DFT results

At the DFT (PBEsol) level, a film with its surfaces parallel to the (001) planes of GeO₂ (about 10 Å thick) shows an a of 2.881 Å, a unit-cell parameter b of 13.69 Å, a mean NN distance of 1.868 Å and a geometric thickness (center to center of the outermost atoms) of 10.90 Å. At the BEEF-vdW level, a neutral missing iodine atom in tetragonal Rb₂NbBr₄I₂ (No. 139) (36-atom cell, from the pure elements) (remark: doubtful: it includes the strain energy of another functional's geometry) shows a formation enthalpy of 2.0 eV.